Relaxed structures from a DFT study of the etch step HBr(g) → Br (on 1 Al) + H (on 1 O), with the surface's O-Al and O-Al parted (HBr splitting its H-Br bond, starting over Al and O) on amorphous Al2O3 with 7.2 F per nm²

They can include metastable forms, forms that only their symmetry keeps from distorting, and reference structures, such as a clean host or a free molecule. Many lattices were held, and may come from another functional. Learned potentials proposed many of the starting structures, and made any amorphous part.

A slab (36 Al, 1 Br, 8 F, 7 H and 53 O atoms), relaxed in r2SCAN+rVV10 with the first 52 atoms held:
105
Lattice="10.3634 0 0 -0.0736 10.699 0 0 0 25" pbc="T T F"
H 0.559 4.656 6
H 9.607 0.713 6.199
H 5.632 10.403 6.731
O 0.467 5.129 6.829
O 9.748 10.666 6.761
H 9.216 6.821 7.071
O 5.081 10.394 7.52
H 5.85 3.325 7.611
H 1.074 0.032 7.696
O 8.667 6.339 7.703
O 9.895 2.857 7.856
O 7.309 9.059 7.923
O 7.394 1.112 8.008
O 5.21 2.731 8.013
O 2.407 3.369 8.13
Al 9.449 4.684 8.081
Al 1.776 5.05 8.104
O 2.843 6.349 8.106
Al 8.641 10.293 8.097
O 1.708 0.529 8.281
Al 1.059 2.227 8.485
Al 5.694 1.061 8.626
O 7.882 4.029 8.639
O 9.609 8.793 8.656
Al 8.473 2.212 8.85
Al 5.698 9.097 8.78
Al 8.071 7.672 8.858
O 3.776 9.044 9.201
Al 3.864 3.176 9.336
O 0.419 4.942 9.326
O 9.387 0.712 9.424
Al 3.141 7.388 9.432
O 4.031 1.361 9.509
O 6.329 7.542 9.528
Al 2.936 10.63 9.5
O 5.972 10.427 9.972
Al 6.879 4.149 10.114
O 0.801 2.328 10.245
O 5.134 4.168 10.174
Al 10.305 8.272 10.16
O 1.593 7.613 10.329
O 9.011 7.104 10.36
O 7.605 2.534 10.503
O 2.728 4.054 10.619
Al 0.226 0.58 10.739
O 4.096 6.629 10.674
Al 0.954 4.024 10.781
O 1.936 10.629 10.955
O 7.274 5.504 11.122
Al 5.875 6.843 11.183
O 9.971 9.604 11.252
Al 4.009 4.947 11.604
Al 8.871 5.96 11.678
Al 5.877 10.07 11.666
O 10.06 4.655 11.827
Al 8.171 1.776 12.023
Al 1.953 7.292 12.057
O 9.889 1.31 12.226
O 6.302 8.341 12.169
O 7.081 0.438 12.493
O 2.454 5.66 12.492
O 4.481 10.601 12.617
O 5.222 5.646 12.654
O 0.311 7.522 12.706
Al 2.648 10.423 12.671
O 2.826 8.528 12.993
Al 9.925 9.326 13.014
O 8.187 3.148 13.126
O 2.491 1.464 13.35
O 5.501 2.415 13.433
F 0.71 3.159 13.546
O 8.623 5.817 13.483
Al 9.635 4.244 13.606
O 0.988 10.246 13.551
Al 0.668 1.32 13.7
O 8.713 8.286 13.845
Al 6.957 8.297 13.883
Al 5.896 0.659 13.951
Al 3.841 2.341 14.032
F 8.937 10.583 14.119
Al 2.275 5.213 14.202
Al 9.971 6.952 14.316
Al 6.932 3.041 14.379
O 3.521 4.009 14.372
Al 5.033 5.654 14.408
O 0.567 5.411 14.472
O 6.099 9.669 14.635
Al 2.771 8.099 14.719
O 6.396 6.89 14.769
O 3.435 6.471 14.877
F 4.43 1.064 15.125
O 7.16 1.444 15.095
O 6.266 4.509 15.091
Al 7.69 5.619 15.079
F 1.064 7.888 15.173
O 10.198 1.658 15.281
O 8.766 4.082 15.331
H 5.408 9.426 15.279
Al 8.671 0.712 15.69
F 3.585 9.201 15.652
F 8.941 6.637 15.832
Al 9.816 3.063 16.315
F 0.702 3.771 17.115
Br 8.604 9.633 17.11
F 8.702 2.047 17.158
